Task: estimate the r2SCAN meta-GGA result for Cd$_3$S$_2$Te (C2/c).
Answer: average distance between Te and its 6 nearest neighbours 2.977 Å